First-principles data

Crystal, Symmetry, Method, Volume per atom [Å3/atom]
PdPtS3, "P-1, triclinic", r2SCAN+rVV10, 20.8